DFT results

Measurements on MoZnO4 (wolframite, P2/c) find a band gap of 3.22 eV. r²SCAN gives MoZnO4 [No. 152] a calculated band gap of 4.39 eV.
evGW0 gives Be2B2O5 [Ccc2] a calculated band gap of 10.72 eV.